TaNb₁₄W (space group Cmmm)
functional: r²SCAN
interband ε2 (3 eV): 19
interband ε2 (5 eV): 24

La3Ni3Si7 (space group Amm2)
functional: r²SCAN
interband ε2 (3 eV): 14
interband ε2 (5 eV): 11